DFT results

Calculations on Ta2Si (I4/mcm) (0.2 at.% excess Ta) with RPBE + transition-state theory with r2SCAN vibrations (remark: the same calculation in r2SCAN missed its lab check on diffusion in compounds; a lower path may exist) yield an activation energy for net-transport (non-tracer) diffusion of Ta in the basal plane at 300 °C of 5.11 eV, a base-10 logarithm of the in-plane (basal) diffusion coefficient of Ta for net transport rather than tracer motion, in cm²/s, at 100 °C of -69.7, a base-10 logarithm of the in-plane (basal) diffusion coefficient of Ta for net transport rather than tracer motion, in cm²/s, at 300 °C of -45.5 and a base-10 logarithm of the in-plane (basal) diffusion coefficient of Ta for net transport rather than tracer motion, in cm²/s, at 400 °C of -38.9. Calculations on tantalum disilicide (P6₂22, hexagonal) (Ta excess of 0.2 at.%) with RPBE + transition-state theory with r2SCAN vibrations (remark: the same calculation in r2SCAN missed its lab check on diffusion in compounds; a lower path may exist) yield an activation energy for net-transport (non-tracer) diffusion of Ta in the basal plane at 300 °C of 2.23 eV, a base-10 logarithm of the in-plane (basal) diffusion coefficient of Ta for net transport rather than tracer motion, in cm²/s, at 100 °C of -34.4, a base-10 logarithm of the in-plane (basal) diffusion coefficient of Ta for net transport rather than tracer motion, in cm²/s, at 300 °C of -23.9 and a base-10 logarithm of the in-plane (basal) diffusion coefficient of Ta for net transport rather than tracer motion, in cm²/s, at 400 °C of -21.0.